We ran RPBE//r2SCAN+rVV10 on the etch step (*Ge)2(*GeH)Ge(NH2) + HF(g) → (*Ge)2GeF(NH2) + *GeH2 (HF breaking the Ge-Ge dimer bond) on Ge(100)-2×1 with the dangling bond of every dimer atom saturated by one H (1.28 nm² cell) (remark: not checked against measurements) and found that its adsorption energy before reaction (negative if bound) is -0.41 eV and its reaction energy (from the separated reactants to the product) is -0.06 eV. When the reaction SiH(NMe2)3 → SiH(NMe2)2* + NMe2* (dissociative adsorption) on SiO2(0001) (α-quartz, bare, siloxane termination) (1.44 nm² cell) is calculated with HSE06-D3(BJ)//r2SCAN+rVV10 with a ωB97M-V cluster correction (remark: not checked against measurements), the adsorption energy before reaction (negative if bound) is -0.60 eV. We ran HSE06-D3(BJ)//r2SCAN+rVV10 with a ωB97M-V cluster correction on the etch step H2O2(g) → H2O (near the surface, with no covalent bond to it) + O (on the site's own Si and its neighbour H), with the surface's Si-H (the named bond) parted (the first reaction of H2O2 near the Si-H end group's bond of (*Si)(*SiH)2SiH) on Si(110), with one H on each top Si atom (1.25 nm² cell) (remark: not checked against measurements) and found that its adsorption energy before reaction (negative if bound) is -0.17 eV and its reaction energy (from the separated reactants to the product) is -4.48 eV. When the reaction Si-H* + InMe3 → Si-InMe2* + CH4 (ligand exchange on a hydrogen-ended surface) on 4H-SiC(0001), with one H on each top Si atom (0.98 nm² cell) is calculated with r2SCAN+rVV10 (remark: not checked against measurements; on the hexagonally stacked one of this polytype's two terraces), the adsorption energy before reaction (negative if bound) is -0.42 eV, the reaction energy (from the separated reactants to the separated products) is -0.92 eV, the reaction energy (from the separated reactants to the adsorbed products, before desorption) is -1.08 eV and the desorption energy of the gaseous product is 0.16 eV. We ran HSE06-D3(BJ)//r2SCAN+rVV10 on the etch step (*N)SiF3 + PF3(g) → *N(PF2) + SiF4(g) (PF3 breaking the last Si-N back bond; once the site has reacted with 2 HF) on β-Si3N4(0001) (NH2: 6.0 nm⁻², NH: 6.0 nm⁻²) (1.50 nm² cell) (remark: not checked against measurements) and found that its adsorption energy before reaction (negative if bound) is -0.33 eV, its reaction energy (from the separated reactants to the separated products) is 0.06 eV, its reaction energy (from the separated reactants to the separated products, at the best site found) is -0.14 eV and its reaction energy (from the separated reactants to the adsorbed products, before desorption) is -0.20 eV. When the ligand transfer F* + HI → I* + HF, which hands I to a top Al atom (originally bonded to 2 O and 2 F) on amorphous Al2O3 with 7.2 F per nm² (1.11 nm² cell) is calculated with HSE06-D3(BJ)//r2SCAN+rVV10 (remark: not checked against measurements; one patch of a glass that a learned potential made; the surface is metastable, as it has a lower form), the adsorption energy before reaction (negative if bound) is -0.66 eV, the reaction energy (from the separated reactants to the separated products) is 0.14 eV, the reaction energy (from the separated reactants to the adsorbed products, before desorption) is -0.01 eV and the desorption energy of the gaseous product is 0.15 eV. We ran rev-vdW-DF2//r2SCAN+rVV10 on the etch step HCl(g) → Cl (on 1 Zr) + H (on 1 O) (HCl splitting its H-Cl bond, starting over Zr and O) on fluorinated monoclinic ZrO2(001), with 7.5 bridging F per nm² (1.07 nm² cell) (remark: not checked against measurements) and found that its adsorption energy before reaction (negative if bound) is -0.24 eV and its reaction energy (from the separated reactants to the product) is -1.09 eV. We ran ωB97M-V//r2SCAN+rVV10 on the reaction TiCl4 → TiCl3* + Cl* (dissociative adsorption) on rutile-TiO2(110), adsorbate-free (1.15 nm² cell) (remark: not checked against measurements; sensitive to the slab's thickness) and found that its adsorption energy before reaction (negative if bound) is -0.83 eV, its reaction energy (from the separated reactants to the product) is -1.99 eV and its reaction energy (from the separated reactants to the product, at the best site found) is -2.78 eV. When the reaction O-H* + Sb(NMe2)3 → O-Sb(NMe2)2* + HNMe2 (first ligand exchange) on monoclinic HfO2(-111) with hydroxyl coverages of 2.3 OH/nm² (terminal) and 2.3 OH/nm² (bridging) (1.31 nm² cell) is calculated with rev-vdW-DF2//r2SCAN+rVV10 (remark: not checked against measurements), the adsorption energy before reaction (negative if bound) is -1.48 eV, the reaction energy (from the separated reactants to the separated products) is -1.52 eV, the reaction energy (from the separated reactants to the separated products, at the best site found) is -1.98 eV, the reaction energy (from the separated reactants to the adsorbed products, before desorption) is -1.67 eV and the desorption energy of the gaseous product is 0.16 eV. When the ligand transfer F* + AlCl(CH3)2 → Cl* + AlF(CH3)2, which hands Cl to a top Al atom (originally bonded to 5 F; already with 2 Cl in place of as many F) on α-AlF3(01-12) at the pentacoordinated surface site (1.92 nm² cell) is calculated with ωB97M-V//r2SCAN+rVV10 (remark: not checked against measurements), the adsorption energy before reaction (negative if bound) is -2.19 eV. When the reaction GaCl3(g) → GaCl2* + Cl* (dissociative adsorption; GaCl2 goes to the P atom and Cl to the In atom) at two top atoms that face each other across a trough (bare In and bare P) on clean InP(110) surface (1.47 nm² cell) is calculated with ωB97M-V//r2SCAN+rVV10 (remark: not checked against measurements), the adsorption energy before reaction (negative if bound) is -2.54 eV and the reaction energy (from the separated reactants to the product, at the best site found) is -0.72 eV.